Computed values

gas-phase dissociative electron attachment e⁻ + BH(OtBu) → B(OtBu) + H⁻ by CCSD(T)//ωB97X-D3(BJ) (remark: not checked against measurements) -> thermochemical threshold at 0 K 1.51 eV